{"compound": "InSe3", "space_group": "P1", "system": "at 600 K", "method": "r²SCAN+rVV10", "median group velocity vg of the heat carriers in the direction of maximum thermal conductivity [km/s]": 1.2, "median relaxation time of heat-carrying phonons along the highest-κ direction [ps]": 6.1}
{"compound": "Han purple (CuBaSi2O6)", "space_group": "I41/acd", "system": "at 300 K", "method": "r2SCAN", "median group velocity of heat-carrying phonons along the direction of lowest thermal conductivity [km/s]": 1.4, "κ-weighted median phonon lifetime for transport along the least conductive direction [ps]": 4.2}
{"compound": "GaMnSe3", "space_group": "Pnma", "system": "at 600 K", "method": "r2SCAN", "median group velocity vg of the heat carriers in the direction of maximum thermal conductivity [km/s]": 1.6, "median relaxation time of heat-carrying phonons along the highest-κ direction [ps]": 3.7}
{"compound": "V2Mg2BaO8", "space_group": "R-3", "system": "at 300 K", "method": "r2SCAN", "median group velocity vg of the heat carriers in the direction of maximum thermal conductivity [km/s]": 2.1, "median relaxation time of heat-carrying phonons along the highest-κ direction [ps]": 2.5}
{"compound": "WAlO4", "space_group": "C2/m", "system": "at 600 K", "method": "r²SCAN+U", "median group velocity vg of the heat carriers in the direction of maximum thermal conductivity [km/s]": 3.4, "median relaxation time of heat-carrying phonons along the highest-κ direction [ps]": 4.9}
{"compound": "alpha-LiSiON", "system": "at 300 K", "method": "r2SCAN", "median group velocity of heat-carrying phonons along the direction of lowest thermal conductivity [km/s]": 3.1, "κ-weighted median phonon lifetime for transport along the least conductive direction [ps]": 15}
{"compound": "MoCuO4", "space_group": "P-1", "system": "at 300 K", "method": "r2SCAN", "median group velocity of heat-carrying phonons along the direction of lowest thermal conductivity [km/s]": 1.5, "κ-weighted median phonon lifetime for transport along the least conductive direction [ps]": 5.0}
{"compound": "Pa2N3Cl", "space_group": "C2/m", "system": "at 300 K", "method": "r²SCAN+rVV10", "median group velocity vg of the heat carriers in the direction of maximum thermal conductivity [km/s]": 2.1, "median relaxation time of heat-carrying phonons along the highest-κ direction [ps]": 8.9}